First-principles data

clean (110) surface of RuAl, F atom (in F4W; bonded to W, and to Ru of the surface) of reacted WF6 (split into F4W (on Al and Ru) and 2 × F (on Al and Ru)), areal coverage of 1.00 per square nanometer / PBEsol ΔSCF on r2SCAN+rVV10 geometries (remark: not checked against measurements; other products may be lower) / chemical shift of the fluorine 1s binding energy relative to fluorine bonded to tungsten in WF6 vapour, corrected by adding the work function of the adsorbate-free surface: -3.71 eV
α-cristobalite SiO2(101) slab bearing 4.9 single silanols (≡Si-OH) per square nanometer of surface, band of the bend of OH bonded to Si (mixed with the motion of the slab's own bonds; Si-O stretch of OH bonded to Si; the higher in wavenumber of 2 such; 3 modes per cell) at the reacting site before the step O-H* + HfCl4 → O-HfCl3* + HCl, 1.6 nm² supercell / r2SCAN+rVV10 (remark: such values missed their lab check in r2SCAN+rVV10) / intensity-weighted ⟨ν̃_harm⟩: 981 cm-1 / harmonic frequency with H replaced by D: 770 cm-1
the gas-phase silylation GeH4 + Si2H6 → GeH3SiH3 + SiH4 / r2SCAN-D4//ωB97X-D3(BJ) (remark: not checked against measurements) / ΔrH(298 K): -12.8 kJ mol⁻¹
orthorhombic antipolar Hf0.5Zr0.5O2 (space group No. 61, Pbca) containing germanium on 6.25% of its cation sites, in-plane lattice fixed to the polar phase's (111) plane at -2% biaxial strain, most stable orientation of this phase, one Hf15Zr15Ge2O64 special quasirandom structure / HSE06 on r2SCAN+rVV10 geometries (remark: not checked against measurements) / energy difference from the polar Pca2_1 film, E − E_film(Pca2_1): -0.4 meV per formula unit
Si(100) (2×1) reconstructed surface with every dimer atom capped by one H, bis(ethylcyclopentadienyl)ruthenium adsorbed on a full inhibitor layer of butylphosphonic acid (bound by BuPO3H2 + H* → PC4H10O3* + H2; 5.1 per nm²), surface cell area 1.18 nm², p = 10 Pa / transition-state theory on r2SCAN+rVV10 (remark: not checked against measurements; with estimated vibrations) / log10 θ_mol,eq (fractional, non-reactive) at 250 °C: -9.3
Sc5Pt9Si7 in P-6, #174, at the r2SCAN equilibrium geometry / r2SCAN / specific Sharvin conductance, (0001) plane: 0.148 ×10¹⁵ S/m² / specific Sharvin conductance, (10-10) plane: 0.0861 ×10¹⁵ S/m² / specific Sharvin conductance, (11-20) plane: 0.0864 ×10¹⁵ S/m² / specific Sharvin conductance, (10-11) plane: 0.140 ×10¹⁵ S/m²
amorphous InGaZnO4 with a surface OH density of 6.9 nm⁻², C atom (in C8H25N4Zr; bonded to 3 H and N; one of 8 alike) of reacted Zr(NMe2)4 (turned into C8H25N4Zr (with H from the slab, on Ga and O)), areal coverage of 0.86 per square nanometer / r2SCAN on r2SCAN+rVV10 geometries (remark: one small patch, and a learned potential made the glass; the surface is metastable, as it has a lower form; other products may be lower) / net Bader charge of the carbon atom in the ground state: 0.28 e / Bader charge on core-ionised C, counting the hole's positive charge: -0.81 e / extra electrons in the adsorbate's Bader volumes with the core hole relative to the ground state (overestimate of charge transfer): 0.14 / range of initial-state C 1s core-level shifts among like atoms (max − min): 0.69 eV
Si0.75Ge0.25(001)-(2×1) with H background coverage around the reaction site, reaction Si2H6(g) → SiH3* + SiH3* (dissociative adsorption) at the two atoms of one dimer (bare Si and bare Si), surface cell area 2.41 nm² / r2SCAN+rVV10 (remark: not checked against measurements; one random arrangement of the alloy) / adsorption energy before reaction (negative if bound): -0.44 eV / overall reaction energy, from the separated reactants to the product: -2.67 eV
surface reaction TaCl(ads) → Ta(ads) + Cl(ads) on Si-terminated TaSi2(10-12) / rev-vdW-DF2 (remark: this method puts whole depositions too far uphill) / energy change of the surface reaction, each species adsorbed on its own: 1.25 eV
C2H5⁻(g) → C2H4(g) + H⁻(g), parent molecule: ethyl radical / ωB97M-V//ωB97X-D3(BJ) (remark: not checked against measurements; more diffuse functions might bind the anion more; the ion is at best metastable) / D(0 K): 0.53 eV
Mo((CH3)3CN)2(N(CH3)2)2 adsorbed on Mo(111) / rev-vdW-DF2 (remark: some starts fell apart, so it may be short-lived) / change in zero-point vibrational energy (ZPVE) upon adsorption: -0.03 eV / net atoms-in-molecules (AIM) charge of the adsorbate: -2.03 e / change in work function due to adsorption of one adsorbate per 1.55 nm²: -1.17 eV / highest-frequency harmonic mode of the adsorbate: 3104 cm-1
Langmuir–Hinshelwood step CoCl2* + BH2* → CoCl* + BH2Cl* on Co(0001) / r2SCAN+rVV10//rev-vdW-DF2 (remark: this method puts whole depositions too far uphill) / energy change of the surface reaction, each species adsorbed on its own: 0.08 eV